| Crystal | Case | Functional | Remark | Segregation energy from its most stable site in bulk Ir (negative if bound) [eV] |
|---|---|---|---|---|
| phosphorus grain boundary diffusion in fcc iridium at the Σ9 (221)[1-10] symmetric tilt GB | - | RPBE | the same calculation in r2SCAN missed its lab check | -1.92 |
| Th diffusion along the coincidence interface of Ir(111) with bcc Ta(110) | matched at 6:5 surface cells, rotated by 19.5°, Ta strained by 0.8% and -1.3% | r2SCAN | this method missed its lab check; an idealized interface | -0.78 |